DFT results

compound & space group & functional & remark & energy of mixing from CsF and KF in the Fm-3m structure [meV/atom] \\
\hline
CsKF2 & P4/mmm & PBEsol & doubtful: the cell and its end members may not have kept one structure & 50.76 \\